DFT results

At the r2SCAN meta-GGA level, Heusler Fe2GeTi shows an atomic volume of 11.8 Å3/atom. At the r²SCAN+rVV10 level, AuBaInSb in No. 63 shows an E_form of -0.77 eV atom⁻¹. At the r²SCAN+rVV10 level, AgAs2Ga3Se2 in No. 115 shows an atomic volume of 23.5 Å3/atom. At the r2SCAN meta-GGA level, Na2PdO3 in C2/m shows a calculated VBM–CBM gap of 1.43 eV. At the HSE06 hybrid DFT level, cubic perovskite caesium niobate shows a calculated direct gap E_g^dir of 2.48 eV. At the GGA-PBEsol level, HfSZr in No. 187 shows a magnetization M of 0.00 μ_B/atom. At the r2SCAN meta-GGA level, AuBe2Cu in No. 123 shows an atomic volume of 11.2 Å3/atom. According to r2SCAN meta-GGA, yttria (Y2O3) in No. 60 has a shear modulus G of 72 GPa and an E of 187 GPa. Experimentally, Y2O3 (Ia-3) has a Young's modulus of 175 GPa (298 K). Experimentally, Y2O3 (cubic, Ia-3) has a shear modulus of 66.3 GPa.